Computed values

Crystal & Symmetry & Theory & Remark & Result \\
\hline
Na2SiAs2 & Ibam, No. 72 & r2SCAN & - & elastic stiffness C44 6.8 GPa; elastic stiffness C55 12.5 GPa; elastic stiffness C66 16.3 GPa \\
ScMg8Au6 & R-3, No. 148 & r2SCAN & - & elastic stiffness C15 1.6 GPa \\
Rh2HfSn & Fm-3m, No. 225 & r2SCAN & elastically unstable & elastic stiffness C11 175 GPa; elastic stiffness C12 207 GPa; elastic stiffness C44 76.5 GPa \\
NaMnCl3 & R-3 & r2SCAN+U & - & elastic stiffness C15 2.7 GPa \\
VCr8 & I4/mmm, No. 139 & r2SCAN & - & elastic stiffness C11 293 GPa; elastic stiffness C12 25.5 GPa; elastic stiffness C13 28.8 GPa; elastic stiffness C33 305 GPa; elastic stiffness C44 92.1 GPa; elastic stiffness C66 80.0 GPa \\
La4SbAs2 & Cmcm, No. 63 & r2SCAN+rVV10 & - & elastic stiffness C44 21.9 GPa; elastic stiffness C55 28.4 GPa; elastic stiffness C66 44.7 GPa \\
Cd(C4H3N2Cl)2(SCN)2 & P-1, No. 2 & r2SCAN+rVV10 & - & elastic stiffness C11 27.6 GPa; elastic stiffness C12 6.6 GPa; elastic stiffness C13 10.7 GPa; elastic stiffness C22 16.9 GPa; elastic stiffness C23 10.3 GPa; elastic stiffness C33 25.2 GPa \\
Sr7Hf(BO3)6 & R-3 & r2SCAN & - & elastic stiffness C11 86.7 GPa; elastic stiffness C12 15.1 GPa; elastic stiffness C13 18.9 GPa; elastic stiffness C33 107 GPa; elastic stiffness C44 44.1 GPa; elastic stiffness C14 -6.8 GPa \\
BiScS2 & C2/c & r2SCAN+rVV10 & - & elastic stiffness C11 207 GPa; elastic stiffness C12 31.3 GPa; elastic stiffness C13 41.1 GPa; elastic stiffness C22 99.2 GPa; elastic stiffness C23 41.5 GPa; elastic stiffness C33 101 GPa \\
MgHf2P3 & P-3m1, No. 164 & r2SCAN & - & elastic stiffness C11 217 GPa; elastic stiffness C12 59.2 GPa; elastic stiffness C13 65.7 GPa; elastic stiffness C33 192 GPa; elastic stiffness C44 71.4 GPa; elastic stiffness C14 17.1 GPa \\
YIrO4 & P21/c, No. 14 & r2SCAN & elastically unstable & elastic stiffness C11 223 GPa; elastic stiffness C12 132 GPa; elastic stiffness C13 104 GPa; elastic stiffness C22 330 GPa; elastic stiffness C23 122 GPa; elastic stiffness C33 321 GPa \\
ScNiGa5 & P4/mmm, No. 123 & r2SCAN & - & elastic stiffness C11 190 GPa; elastic stiffness C12 32.3 GPa; elastic stiffness C13 64.6 GPa; elastic stiffness C33 181 GPa; elastic stiffness C44 37.8 GPa; elastic stiffness C66 46.5 GPa \\